Calculated properties

We ran learned potential, on a structure that it relaxed and DFT didn't on the Bi1 Te2 Y3 (10-1) surface in C2/m, monoclinic and found that its OH adsorption energy E_ads by machine-learned force field (MLFF-optimised geometry, not re-optimised with DFT) is -1.65 eV.

We ran DFT (PBEsol) on B1 niobium(IV) carbide and found that its net spin moment is 0.00 μB/atom.

When B3 La2 Li3 O9 in P21/c, monoclinic is calculated with DFT (r2SCAN), the net spin moment is 0.00 μB/atom.

When the Mo4 Ta3 (105) surface in I4/mmm, tetragonal is calculated with DFT (r2SCAN), the surface energy per unit area is 3.19 J m-2.

When C1 Ga1 Hf2 in P63/mmc, hexagonal is calculated with DFT (r2SCAN), the crystal elongation from the Wulff construction is 1.16, the Wulff shape flatness is 1, the surface area fraction of the dominant form on the equilibrium crystal shape is 41.1 %, the mean surface energy of the equilibrium morphology is 2.12 J m-2, the energy of formation for a particle 5 nanometres in size is -0.572 eV atom⁻¹ and the ECS sphericity is 0.94.

When Ag18Bi5TaSe18 in P1 is calculated with r2SCAN+rVV10, the E_f is -0.19 eV atom⁻¹.

We ran r2SCAN+rVV10 on Sr3Zn2Bi4 in C2/m and found that its theoretical E_g is 0.00 eV.

We ran DFT (r2SCAN) on Ag2 Cd1 In2 S5 in I-42d, tetragonal and found that its atomic volume is 24.8 Å3/atom.

When AgZn2GaS4 in I-42m (start: HSE06) is calculated with GW (G₀W₀@HSE06), the theoretical E_g is 3.24 eV.

When La2Cu2In in P4/mbm is calculated with r2SCAN+rVV10, the crystal elongation from the Wulff construction is 1, the Wulff shape flatness is 1.06, the surface area fraction of the dominant form on the equilibrium crystal shape is 36 %, the mean surface energy of the equilibrium morphology is 1.142 J m-2, the energy of formation for a particle 5 nanometres in size is -0.151 eV atom⁻¹ and the ECS sphericity is 0.96.

We ran an optimally tuned hybrid (PBE-based) on K2 O3 Pb2 in I213, cubic and found that its tuned fraction of short-range exact exchange is 23.9 % and its spatial spread of the Wannier orbital on which the hybrid functional is tuned is 4.26 Å².

We ran r2SCAN+U with independent particles and HSE06's gap, at 589 nm on Mg3NiO4 in Pm-3m (gap: HSE06, wavelength: 589, thickness: 500) and found that its sub-direct-gap refractive index n(589 nm) is 1.85 and its birefringence at 589 nm (if below the direct band gap) is 0.000.